When the reaction Hf* + 4 Cl* + 2 CF3COOH(g) → Hf vacancy + HfCl2(CF3COO)2(g) + 2 HCl(g) at a top Hf atom (originally bonded to 4 O and 3 Cl) on chlorinated (-111) facet of m-HfO2 carrying 9.2 Cl per square nanometre (1.31 nm² cell) is calculated with HSE06-D3(BJ)//r²SCAN+rVV10 (remark: r2SCAN+rVV10 missed its lab check on which materials etch; includes the strain of a crowded layer; may include a rearrangement of the surface), the overall reaction energy, normalised to the number of atoms removed is 2.13 eV.

When an O atom (bonded to 2 In, 1 Ga and 1 Zn at 1.98 to 2.30 Å) in amorphous 2:1:3 indium-gallium-zinc oxide (defect-free, quenched sample 3) is calculated with LAK on r²SCAN geometries (remark: such values missed their lab check; a learned potential made the glass), the ¹⁷O quadrupole coupling C_Q (eQV_zz/h) is -2.43 MHz.

When antipolar orthorhombic Pbca HfO2 with a gadolinium cation fraction of 6.25% and a compensating oxygen-vacancy concentration of 1.56% of O sites (clamped to the polar phase's (001) plane at -1% biaxial strain, in its own lowest orientation, one quasi-random Hf30Gd2O63 cell) is calculated with DFT (LDA) (remark: not checked against measurements), the ΔE vs. polar Pca21 film is -14.4 meV per formula unit.

We ran harmonic transition-state theory on rev-vdW-DF2 on the fragmentation of surface-bound Co(CH2CHCH2)(CO)3 into Co(CH2CHCH2)(CO)2 and CO adsorbates on Si-terminated CoSi2(111) after preadsorption of 6.1 × 10¹⁴ I atoms/cm² (1.49 nm² cell) (remark: this method missed its lab check on clean surfaces' barriers; the barrier may be far too high, as the path may not begin at the reactant's lowest pose; the layer rearranges into a higher form than its reference, and a lower one may exist; the search may have missed a lower arrangement of the layer; no saddle was found on the path; may be too fast, as any rise to the separated fragments isn't counted) and found that its log10 of the rate constant of the forward reaction in s⁻¹ at 200 °C is 3.3, its log10 of the rate constant of the forward reaction in s⁻¹ at 300 °C is 5.0, its log10 of the rate constant of the forward reaction in s⁻¹ at 400 °C is 6.1 and its log10 of the probability of reaction per impinging gas molecule at 300 °C, provided the layer does not block it is -8.8.

When the reaction Al(N(CH3)2)2Cl* → Al(N(CH3)2)Cl* + N(CH3)2* on Al/Cu-terminated θ-CuAl2(101) is calculated with harmonic transition-state theory on optB88-vdW//rev-vdW-DF2 (remark: the same calculation in rev-vdW-DF2 missed its lab check on barriers), the log10 of the rate constant of the forward reaction in s⁻¹ at 200 °C is 7.2, the log10 of the rate constant of the forward reaction in s⁻¹ at 300 °C is 8.4, the log10 of the rate constant of the forward reaction in s⁻¹ at 400 °C is 9.2, the log10 of the reverse rate constant in s⁻¹ at 300 °C, per site at unit coverages is 9.3 and the log10 of the reaction probability per incident gas molecule at 300 °C is 0.0.

When Fe_{B} in titanium diboride (P6/mmm, no. 191) is calculated with PBEsol on r²SCAN geometries (remark: not checked against measurements; may not be converged with the cell's size), the defect formation energy of dissolved Fe, chemical potentials fixed by bulk Fe and bulk B is 4.87 eV.

We ran hybrid DFT (HSE06) on the Zn_{Ga}-Li_{i} complex in beta-gallium oxide (charge +1, spin 1/2, on the Ga site with 4 O at a mean 1.84 Å, about C1 symmetry, nucleus: Ga with 4 O at 1.81 to 1.90 Å, 1.9 Å from the atom with the most spin) and found that its ⁶⁹Ga quadrupole coupling constant is 29.9 MHz, its quadrupolar asymmetry parameter ηQ is 0.57, its local spin population from Voronoi analysis is -0.004 electrons, its integrated s spin density inside the atomic PAW sphere is -0.003 electrons, its integrated p spin density inside the atomic PAW sphere is -0.007 electrons and its d-projected spin magnetization within the atom's PAW sphere is 0.003 electrons.

We ran RPBE on rescaled r²SCAN geometries on a single He atom inserted into amorphous TiN (in one cell, at the most stable site, with nearby atoms Ti 2.08, N 2.34, N 2.36, Ti 2.40, Ti 2.53 Å away, without zero-point energy) (remark: not checked against measurements; a learned potential made the glass) and found that its dissolution energy at the most stable site per atom, from He gas is 1.32 eV.

We ran optB88-vdW//rev-vdW-DF2 on Al(CH3CH(CH2)CH3)2F on Al-terminated NiAl(100) (remark: the same calculation in rev-vdW-DF2 missed its lab check; some starts fell apart, so it may be short-lived) and found that its binding energy to the surface (negative if bound) is -2.57 eV and its formation energy relative to Al(s), CH4(g), HF(g) and H2(g) is 0.97 eV.

When aqueous [Ge(H3SiO4)2(OH)4]²⁻ (octahedral, singlet, ligand bound by 2 O, protonated at O ×6; ligand, in any protonation state: silicate) is calculated with ωB97M-V/SMD//B3LYP-D4 with no outer waters, the lowest Ge–O_ligand Wiberg bond index is 0.47, the WBI_max(Ge–O_ligand) is 0.52, the lowest Wiberg index between germanium and a hydroxo ligand is 0.53 and the highest WBI among the Ge–OH bonds is 0.59.

We ran ωB97M-V//r²SCAN+rVV10 on the reaction O-Co(iPr-amd)* + N2H4 → O-Co(NHNH2)* + HiPr-amd (co-reactant's ligand exchange; following O-H* + Co(iPr-amd)2 → O-Co(iPr-amd)* + HiPr-amd; the grafted Co is bonded to one O and one OH of the surface; iPr-amd = N,N'-diisopropylacetamidinato) on α-cristobalite SiO2(101) with 4.9 single silanols per nm² (1.63 nm² cell) (remark: r2SCAN+rVV10 missed its lab check on barriers; the reference surface isn't in its lowest form; the reference surface relaxed to a lower form) and found that its activation barrier from the adsorbed state is 0.59 eV, its transition-state energy relative to the separated reactants is -0.71 eV, its reverse activation barrier measured from the adsorbed final state is 0.31 eV and its Ea,overall incl. desorption (largest energy increase from any state to a later one) is 2.11 eV.

We ran HSE06-D3(BJ)//r²SCAN+rVV10 on the etch step (*NH)(*O)SiF2 + HCl(g) → (*NH)SiClF2 + *OH (HCl breaking the Si-O back bond; once the site has reacted with 1 HF) on amorphous Si2N2O terminated with 1.7 NH2, 3.4 OH and 3.4 NH groups per nm² (at the Si that starts bonded to F at 1.58, F at 1.60, O at 1.62 and N at 1.68 Å, whose 1.62 Å bond breaks, 1.18 nm² cell) (remark: r2SCAN+rVV10 missed its lab check on barriers; a higher saddle may lie on the way; a proton is already shared or passed in the adsorbed state; its edge-sharing tetrahedra may be unusually reactive; one patch of a glass that a learned potential made; one site of one small amorphous model; the saddle covers only a later part of the step; the surface is metastable, as it has a lower form) and found that its energy barrier from the adsorbed reactants to the transition state is 2.01 eV.

We ran rev-vdW-DF2//r²SCAN+rVV10 on the reaction Ba* + 2 F* + Ga(NMe2)3(g) → Ba vacancy + BaF(NMe2)(g) + GaF(NMe2)2(g) at a top Ba atom (originally bonded to 7 F) on BaF2 (111) surface (1.48 nm² cell) (remark: r2SCAN+rVV10 missed its lab check on which materials etch) and found that its overall reaction energy, normalised to the number of atoms removed is 6.45 eV.

When Ni diffusion by exchange with a vacancy in niobium nitride (P-6m2, no. 187) (on N's site, paired with a vacancy of N, rich limits set by the pure elements or spontaneous vacancies, ignoring other compounds) is calculated with DFT (r2SCAN) (remark: this method missed its lab check; diffusion in real samples may be far faster), the Q with thermal equilibrium vacancies (Nb-rich limit) is 3.97 eV and the Q with thermal equilibrium vacancies (N-rich limit) is 6.63 eV.

We ran r²SCAN with semicore states on an In atom (bonded to 5 O at 2.03 to 2.29 Å) in amorphous In-Ga-O with In:Ga = 1:1 (defect-free, quenched sample 5) (remark: such values missed their lab check, which had only other elements; a learned potential made the glass) and found that its C_Q(¹¹⁵In) is 211 MHz.

When antipolar Pbca HfO2 co-doped with 3.12% Sc on the cation sublattice and 1.56% H on the anion sublattice (stress-free, one quasi-random Hf31ScO63H cell) is calculated with DFT (r2SCAN) (remark: not checked against measurements), the shortest cell edge in the pseudocubic setting is 5.005 Å, the intermediate pseudocubic lattice parameter is 5.064 Å and the largest of the three pseudocubic cell lengths is 5.225 Å.

We ran RPBE//rev-vdW-DF2 on the NiSi(010) surface step CH3C(CH3)N(ad) → CH3C(CH2)N(ad) + H(ad) (Ni/Si-terminated, cell edges b < a < c) (remark: not checked against measurements) and found that its ΔrE for separately adsorbed species is 0.20 eV.

When OH⁻ attack on a MoO2(OH)-OMoO2OH cluster representing MoO3 with Mo–O bond rupture in aqueous medium (1 further explicit water, etchant at 1 mol/L, hydrolysis) is calculated with ωB97M-V/SMD//B3LYP-D4 (remark: this method missed its lab check; the change with temperature is unreliable; the metal has fewer neighbors than in many solids, so may react far more easily than its film; the metal may hold too few waters; with so few waters the barrier may be far off; ωB97M-V's barriers on metals are below measured ones; forms with a further bridge, which can be much lower, were left out), the effective activation Gibbs energy at 80 °C (maximum rise above the lowest preceding minimum, reactants included) is 11.1 kJ/mol and the base-10 logarithm of the per-bond Eyring rate in s⁻¹ at 80 °C and an etchant concentration of 1 mol L⁻¹ is 11.2.

When the recoil ejection of H from the surface of slab of Si(100)-(2×1) with each dimer atom capped by one H and HCl subsequently added at an areal density of 1.7 nm⁻² (kick along the outward normal to the H atom, which has 1 H-Si bond to the surface and lies 0.56 Å below the highest atom, 1.18 nm² cell at 0 K, one trajectory after a recoil of 3.701 eV) is calculated with r²SCAN molecular dynamics, the atomic-sphere magnetic moment of the H at t = 2.14 fs is 0.00 μ_B, the atomic-sphere magnetic moment of the H at t = 4.95 fs is 0.00 μ_B, the atomic-sphere magnetic moment of the H at t = 9.2 fs is 0.32 μ_B and the atomic-sphere magnetic moment of the H at t = 15.3 fs is 0.36 μ_B.

We ran HSE06 on r²SCAN+rVV10 geometries on an isolated slab with 8 metal-atom layers built from bulk ferroelectric Pca21 Hf0.5Zr0.5O2 in the (101) orientation (polar axis c, Hf and Zr in alternate planes, at -3% biaxial strain, bare) (remark: not checked against measurements; it may have no barrier to the lower form; only metastable; the k-mesh can miss a band edge) and found that its ionization potential E_vac − E_VBM at the positively polarized surface is 4.90 eV, its IP (P⁻ surface) is 7.57 eV, its electron affinity (positive polarization face) is 1.36 eV, its EA of the negatively polarized surface is 4.03 eV and its calculated bandgap (counting any surface states) is 3.5 eV.

We ran harmonic transition-state theory on optB88-vdW//rev-vdW-DF2 on the surface reaction H2O2(ads) → 2 OH(ads) on Ir(111) with PF3 preadsorbed at a coverage of 2.9 nm⁻² (1.03 nm² cell) (remark: the same calculation in rev-vdW-DF2 missed its lab check on clean surfaces' barriers) and found that its log10 of the rate constant of the forward reaction in s⁻¹ at 200 °C is 12.8, its log10 of the rate constant of the forward reaction in s⁻¹ at 300 °C is 12.8, its log10 of the rate constant of the forward reaction in s⁻¹ at 400 °C is 12.9 and its log10 of the reverse rate constant in s⁻¹ at 300 °C, per site at unit coverages is -6.2.

When bulk Ge (Fd-3m) containing Cd_Ge defects at a site fraction of 0.781% (3.4×10²⁰ cm⁻³) (periodic array of neutral dopants, at the undoped r2SCAN lattice, no spin-orbit coupling, conduction band edge taken at L) is calculated with DFT (r2SCAN) (remark: not checked against measurements; one dopant per cell can't show mixed charge states), the number of free holes per dopant atom is 2.

We ran RPBE-D3//r²SCAN+rVV10 on O2 on GaN(10-10) (F on every top Ga, H on every top N, one each) (coverage 1.01 per nm², intact) (remark: not checked against measurements; at best metastable, as a reacted form is lower in r2SCAN+rVV10) and found that its ΔE_ads (negative means binding) is -0.14 eV.

We ran transition-state theory on HSE06-D3(BJ)//r²SCAN+rVV10 on the etch step (*N)2(*NH)Si(SH) + HCl(g) → (*N)2(*NH)SiCl + H2S(g) (HCl replacing SH) on β-Si3N4(0001) with 6.0 NH2 and 6.0 NH per nm² (1.50 nm² cell) (remark: r2SCAN+rVV10 missed its lab check on barriers; a higher saddle may lie on the way; a lower path may exist; a proton is already shared or passed in the adsorbed state; the saddle may be that of another motion) and found that its log10(k/s⁻¹) for barrier crossing from the adsorbed state at 25 °C is -23.8, its log10(k/s⁻¹) for barrier crossing from the adsorbed state at 250 °C is -7.5 and its log10(k/s⁻¹) for barrier crossing from the adsorbed state at 600 °C is 1.3.